compound	symmetry	theory	400–700 nm absorption cross section per volume of a sphere in water in the small-particle limit [μm²/μm³]	700–1350 nm absorption cross section per volume of a sphere in water in the small-particle limit [μm²/μm³]
Y2HfPd9	P4/mmm	r2SCAN	7.5	3.6